Computed values

According to HISS, a water molecule added to amorphous indium–gallium oxide (In:Ga = 3:1), either intact or as two hydroxyl groups (at a site beside a void where it rests at charge 0 as two hydroxyls, with O bonded to In at 2.06 Å, In at 2.16 Å, and O bonded to In at 2.17 Å, In at 2.21 Å) (remark: a learned potential made the glass; not checked against measurements, and a related check on crystals missed; one site in one model; includes a lasting rearrangement of the glass) has a total energy of the two-hydroxyl configuration minus that of the molecular configuration of -0.63 eV. According to r2SCAN, one added water molecule (whole or as two hydroxyls) in amorphous Ga-Zn oxide (Ga:Zn = 5:1) (at a site beside a void where it rests at charge 0 as a whole molecule, with O bonded to Ga at 2.14 Å) (remark: a learned potential made the glass; not checked against measurements, and a related check on crystals missed; one site in one model) has a total energy of the two-hydroxyl configuration minus that of the molecular configuration of 0.11 eV.